First-principles data

With DFT-r2SCAN, we obtain for rhombohedral Al6Ga12In [R-3m] an ε2^inter(0.5 eV) of 346, an ε2^inter(0.75 eV) of 179, an ε2^inter(1 eV) of 120, an ε2^inter(1.25 eV) of 69, an ε2^inter(1.5 eV) of 46 and an ε2^inter(2 eV) of 25.

Calculations on tetragonal AlGa3Ni4La2 [P-4m2] with DFT-r2SCAN yield an ε2^inter(3 eV) of 9.7 and an ε2^inter(5 eV) of 7.1.

Calculations on orthorhombic RhMgSi3 [Imm2] with DFT-r2SCAN yield an ε2^inter(3 eV) of 15 and an ε2^inter(5 eV) of 12.

With DFT-r2SCAN, we obtain for tetragonal AlGaPdRh [P4mm] an ε2^inter(0.5 eV) of 47, an ε2^inter(0.75 eV) of 27, an ε2^inter(1 eV) of 17, an ε2^inter(1.25 eV) of 13, an ε2^inter(1.5 eV) of 9.5 and an ε2^inter(2 eV) of 8.4.

With DFT-r2SCAN, we obtain for monoclinic Sn4Rh2La3 [C2/m] an ε2^inter(0.5 eV) of 44, an ε2^inter(0.75 eV) of 34, an ε2^inter(1 eV) of 26, an ε2^inter(1.25 eV) of 23, an ε2^inter(1.5 eV) of 21 and an ε2^inter(2 eV) of 16.

With DFT-r2SCAN, we obtain for tetragonal Al4Ga3CuBa2 [P-4m2] an ε2^inter(3 eV) of 18 and an ε2^inter(5 eV) of 6.1.

With DFT-r2SCAN, we obtain for La2ScPd4Sn3 [P-4m2] an ε2^inter(3 eV) of 9.5 and an ε2^inter(5 eV) of 7.0.

Calculations on tetragonal Rh2BaSi2 [I4/mmm] with DFT-r2SCAN yield an ε2^inter(0.5 eV) of 25, an ε2^inter(0.75 eV) of 26, an ε2^inter(1 eV) of 19, an ε2^inter(1.25 eV) of 19, an ε2^inter(1.5 eV) of 22 and an ε2^inter(2 eV) of 12.

Calculations on trigonal CrGa2Te4 [P-3m1] with r²SCAN+rVV10 yield an ε2^inter(0.5 eV) of 5.5, an ε2^inter(0.75 eV) of 3.4, an ε2^inter(1 eV) of 3.6, an ε2^inter(1.25 eV) of 5.5, an ε2^inter(1.5 eV) of 4.4 and an ε2^inter(2 eV) of 5.0.

With DFT-r2SCAN, we obtain for Sc5Zr3N8 [R-3m] an ε2^inter(3 eV) of 2.9 and an ε2^inter(5 eV) of 5.6.

Calculations on Ba2Au2Ga [C2/m] with DFT-r2SCAN yield an ε2^inter(3 eV) of 3.9 and an ε2^inter(5 eV) of 5.8.

With r²SCAN+rVV10, we obtain for hexagonal Pd2LaSrSb2 [P6_3/mmc] an ε2^inter(3 eV) of 7.9 and an ε2^inter(5 eV) of 7.4.

Calculations on tetragonal AlGa4Au3Ca2 [P-4m2] with DFT-r2SCAN yield an ε2^inter(3 eV) of 11 and an ε2^inter(5 eV) of 6.1.

Calculations on orthorhombic Ir5Sc6Ge [Immm] with DFT-r2SCAN yield an ε2^inter(3 eV) of 7.9 and an ε2^inter(5 eV) of 16.

Calculations on YbRuRhGe2 [I-4m2] with DFT-r2SCAN yield an ε2^inter(3 eV) of 10 and an ε2^inter(5 eV) of 6.7.

With DFT-r2SCAN, we obtain for monoclinic Al2La8Si [C2/m] an ε2^inter(3 eV) of 12 and an ε2^inter(5 eV) of 4.9.

Calculations on tetragonal SnTa2Ti [P4/mmm] with DFT-r2SCAN yield an ε2^inter(0.5 eV) of 54, an ε2^inter(0.75 eV) of 45, an ε2^inter(1 eV) of 39, an ε2^inter(1.25 eV) of 35, an ε2^inter(1.5 eV) of 35 and an ε2^inter(2 eV) of 24.

With DFT-r2SCAN, we obtain for orthorhombic Pd2Sc7TeSe [Imm2] an ε2^inter(0.5 eV) of 48, an ε2^inter(0.75 eV) of 33, an ε2^inter(1 eV) of 28, an ε2^inter(1.25 eV) of 24, an ε2^inter(1.5 eV) of 20 and an ε2^inter(2 eV) of 11.

Calculations on rhombohedral InAg2Ba [R-3m] with DFT-r2SCAN yield an ε2^inter(3 eV) of 5.2 and an ε2^inter(5 eV) of 4.2.

With r²SCAN+rVV10, we obtain for monoclinic BiGaIn [P2_1/m] an ε2^inter(0.5 eV) of 122, an ε2^inter(0.75 eV) of 65, an ε2^inter(1 eV) of 60, an ε2^inter(1.25 eV) of 65, an ε2^inter(1.5 eV) of 46 and an ε2^inter(2 eV) of 32.

Calculations on monoclinic ordered AgGa2.5Al2.5 [C2/m] with DFT-r2SCAN yield an ε2^inter(3 eV) of 8.2 and an ε2^inter(5 eV) of 1.9.

With DFT-r2SCAN, we obtain for orthorhombic In3La7 [Immm] an ε2^inter(0.5 eV) of 69, an ε2^inter(0.75 eV) of 54, an ε2^inter(1 eV) of 41, an ε2^inter(1.25 eV) of 35, an ε2^inter(1.5 eV) of 30 and an ε2^inter(2 eV) of 25.

Calculations on tetragonal Pt12Mg3Ge [P4/mmm] with DFT-r2SCAN yield an ε2^inter(3 eV) of 16 and an ε2^inter(5 eV) of 6.2.

With DFT-r2SCAN, we obtain for tetragonal Al4PtPd3Y2 [P-4m2] an ε2^inter(0.5 eV) of 92, an ε2^inter(0.75 eV) of 41, an ε2^inter(1 eV) of 24, an ε2^inter(1.25 eV) of 17, an ε2^inter(1.5 eV) of 15 and an ε2^inter(2 eV) of 8.1.

With DFT-r2SCAN, we obtain for tetragonal Au8Pt4Ca [I4/mmm] an ε2^inter(0.5 eV) of 79, an ε2^inter(0.75 eV) of 55, an ε2^inter(1 eV) of 34, an ε2^inter(1.25 eV) of 22, an ε2^inter(1.5 eV) of 19 and an ε2^inter(2 eV) of 15.

With DFT-r2SCAN, we obtain for rhombohedral Cu8Mg3La [R3m] an ε2^inter(0.5 eV) of 149, an ε2^inter(0.75 eV) of 84, an ε2^inter(1 eV) of 48, an ε2^inter(1.25 eV) of 34, an ε2^inter(1.5 eV) of 21 and an ε2^inter(2 eV) of 13.

With DFT-r2SCAN, we obtain for rhombohedral Fe [R-3m] an ε2^inter(3 eV) of 16 and an ε2^inter(5 eV) of 5.7.

Calculations on orthorhombic IrCa2Ge3 [Fmmm] with DFT-r2SCAN yield an ε2^inter(3 eV) of 12 and an ε2^inter(5 eV) of 6.6.

With DFT-r2SCAN, we obtain for CrMnIr2 [P4/mmm] an ε2^inter(3 eV) of 31 and an ε2^inter(5 eV) of 7.9.

Calculations on monoclinic Sn2In7Ca2 [C2/m] with DFT-r2SCAN yield an ε2^inter(3 eV) of 8.5 and an ε2^inter(5 eV) of 3.2.

With DFT-r2SCAN, we obtain for Y3Ir2PdSn3 [P-62m] an ε2^inter(0.5 eV) of 36, an ε2^inter(0.75 eV) of 21, an ε2^inter(1 eV) of 17, an ε2^inter(1.25 eV) of 25, an ε2^inter(1.5 eV) of 29 and an ε2^inter(2 eV) of 16.

With DFT-r2SCAN, we obtain for hexagonal AgCuIrMg3Y3 [P-6] an ε2^inter(3 eV) of 9.7 and an ε2^inter(5 eV) of 4.8.